NaLiS (space group Pnma)
functional: AFQMC on cohesion (against r2SCAN+rVV10)
auxiliary-field quantum Monte Carlo correction to the cohesive energy: 0.00 eV/atom

chalcopyrite magnesium silicon nitride
functional: AFQMC on cohesion (against r2SCAN)
auxiliary-field quantum Monte Carlo correction to the cohesive energy: 0.00 eV/atom

BrF5 (bromine(V) fluoride) (space group Cmc21)
functional: AFQMC on cohesion (against r2SCAN+rVV10)
auxiliary-field quantum Monte Carlo correction to the cohesive energy: -0.25 eV/atom

ordered Sr0.5Ca0.5S (space group P4/nmm)
functional: AFQMC on cohesion (against r2SCAN)
auxiliary-field quantum Monte Carlo correction to the cohesive energy: -0.07 eV/atom

CsAgMoS4 (space group I-4)
functional: AFQMC on cohesion (against r2SCAN+rVV10)
auxiliary-field quantum Monte Carlo correction to the cohesive energy: -0.07 eV/atom

HgMoSe2 (space group R3m)
functional: AFQMC on cohesion (against r2SCAN+rVV10)
auxiliary-field quantum Monte Carlo correction to the cohesive energy: 0.19 eV/atom

Au3AlO4 (space group Cmmm)
functional: AFQMC on cohesion (against r2SCAN)
auxiliary-field quantum Monte Carlo correction to the cohesive energy: -0.06 eV/atom

MgBeTe2 (space group P3m1)
functional: AFQMC on cohesion (against r2SCAN+rVV10)
auxiliary-field quantum Monte Carlo correction to the cohesive energy: -0.16 eV/atom

Cs2Se (dicesium selenide) (space group Fm-3m)
functional: AFQMC on cohesion (against r2SCAN)
auxiliary-field quantum Monte Carlo correction to the cohesive energy: 0.06 eV/atom

AgIn(SeO4)2 (space group C2/m)
functional: AFQMC on cohesion (against r2SCAN)
auxiliary-field quantum Monte Carlo correction to the cohesive energy: 0.00 eV/atom

ScInS2 (space group P63/mmc)
functional: AFQMC on cohesion (against r2SCAN)
auxiliary-field quantum Monte Carlo correction to the cohesive energy: 0.08 eV/atom

half-Heusler LiMgBi
functional: AFQMC on cohesion (against r2SCAN+rVV10)
auxiliary-field quantum Monte Carlo correction to the cohesive energy: 0.00 eV/atom